We ran SevenNet-0 (machine-learned potential) on a neutral copper monovacancy in Ca3Mg2Cu2P4 (P-3m1) (33-atom cell, from the pure elements) and found that its formation energy is 0.38 eV.
When TaCu2Al(110) (P4/mmm) (10.1 Å film) is calculated with WC (remark: doubtful: it includes the strain energy of another functional's geometry), the surface energy is 1.99 J/m².
When Ta2Nb(100) (I4/mmm) (11.5 Å film) is calculated with PBEsol, the surface energy is 2.78 J/m².
We ran MACE-MPA-0 (machine-learned potential) on Mg2ScZn (P4mm) (remark: without LO-TO splitting) and found that its highest zone-center phonon is 214 cm⁻¹.
We ran PBEsol on a neutral oxygen monovacancy (site 1 of 4) in Gd3BiO7 (Cmcm) (44-atom cell) and found that its mean outward shift of the defect site's first shell of neighbours is 0.196 Å and its largest shift of a host atom is 0.609 Å.
We ran r2SCAN on tellurium-site arsenic (site 1 of 2) in ordered PbSe0.625Te0.375 (C2/m) (1 in 9) and found that its substitution energy is 1.45 eV.
When CaLa3Se4 (Pm-3m) is calculated with r²SCAN+D3(BJ)-ATM, the density of states within about 0.4 eV of the Fermi level is 0.514 states/eV per atom.
We ran r2SCAN on calcium-site hafnium in scheelite-type CaWO4 (25% Hf) (remark: doubtful: the moment doesn't fit the electron count, so bands are partly filled on this k-mesh) and found that its net spin moment of the cell is 1.111 μB and its largest spin moment on one atom is 0.492 μB.
We ran vdW-DF2 on the (11-20) surface of rhombohedral BaBiO3 (R-3) (12.4 Å film) and found that its ionization energy is 5.43 eV.
We ran HSE06 on NiAs-type AlP and found that its theoretical band gap is 0.00 eV. In the lab, AlP (phase not stated) shows a band gap of 2.45 eV (approximate).
When Sr2PtIn6 (P-3m1) is calculated with PBEsol, the lowest optical phonon at the zone centre (negative if imaginary) is 35.71 cm⁻¹.
When Pt3TiTeSe7 (Cm) is calculated with TASK, the density of states within about 0.4 eV of the Fermi level is 0.123 states/eV per atom.
When rhodium-site silver in Rh3Pt (Pm-3m) (1 in 24) is calculated with r2SCAN, the lattice constant a is 3.844 Å, the mean distance from the doped site to its 12 nearest neighbours is 2.757 Å and the change in volume per atom is 0.704 %.
We ran HSE06 on Cu2Sn2As3Sb (C2) and found that its theoretical band gap is 0.00 eV.
When Zn3S2Te (Cc) is calculated with r²SCAN+rVV10, the theoretical widest gap near the Fermi level is 2.070 eV and the theoretical gap between filled and empty levels is 2.070 eV.
We ran r2SCAN on tin-site antimony in CuSnBi (F-43m) (1 in 8) and found that its substitution energy is 0.17 eV.
We ran LDA on Ta4Re3Ir (Pmmm) and found that its volume is 15.8 Å³ per atom.
When BaCa2Au2 (Cmc2_1) is calculated with PBEsol, the formation energy is -0.60 eV per atom.
When a sheet of Mo2VSe5Te (Cm) (1 layer) is calculated with rVV10 (remark: doubtful), the electron affinity is 5.36 eV.
When the (001) surface of AuSn2 (C2/c) (8.6 Å film) is calculated with HISS (remark: doubtful: it includes the strain energy of another functional's geometry), the surface energy is 0.61 J/m².
When SrNi4Ga2(101) (I4/mcm) (7.9 Å film) is calculated with r2SCAN, the mean distance to the nearest neighbour is 2.434 Å, the distance between the film's outermost nuclei is 7.069 Å and the shortest distance between two atoms is 2.274 Å.
We ran HSE06 on the (11-20) surface of SrSn2Te3 (P-3m1) (6.8 Å film) and found that its ionization energy is 4.26 eV.
When nitrogen-site boron (site 2 of 2) in 413 MAX phase Ti4AlN3 (4.17% B) is calculated with PBEsol+DMFT, the largest lasting moment of a d shell in the paramagnet is 0.087 μB and the largest instantaneous moment of a d shell is 1.541 μB.
We ran LDA on BaCa4Zn(110) (P4/mmm) (10.8 Å film) (remark: doubtful) and found that its density of states within about 0.2 eV of the Fermi level is 1.304 states/eV per atom.
We ran PBEsol on copper-site beryllium (site 2 of 2) in enargite-type Cu3SbS4 (1 in 12) and found that its density of states within about 0.4 eV of the Fermi level is 0.399 states/eV per atom.
We ran HSE06 on Sn4PbHgSe6 (C2/m) and found that its theoretical band gap is 0.00 eV.
We ran HSE06@PBE on MoPO5 (P4/n) (remark: doubtful) and found that its theoretical widest gap near the Fermi level is 2.377 eV.
We ran vdW-DF2 on YNpH4 (P4/mmm) and found that its volume is 12.8 Å³ per atom.
We ran rVV10 on a neutral Pt vacancy (site 2 of 2) in VPt3Te8 (P-3m1) (36-atom cell) and found that its density of states within about 0.4 eV of the Fermi level is 0.617 states/eV per atom, its spin polarisation near the Fermi level is 33.62 %, its net spin moment of the cell is 4.766 μB and its largest spin moment on one atom is 1.853 μB.
When ordered In0.4Al0.6P(100) (C2) (4.4 Å film) is calculated with PBEsol, the surface energy is 1.29 J/m².
We ran r2SCAN on titanium-site sodium in rock salt TiC (Fm-3m) (1 in 16) and found that its lattice constant a is 4.350 Å, its mean distance from the doped site to its 6 nearest neighbours is 2.287 Å and its change in volume per atom is 1.571 %.
We ran r2SCAN on YNbIr2Sb2 (Pmn21) and found that its formation energy is -0.90 eV per atom.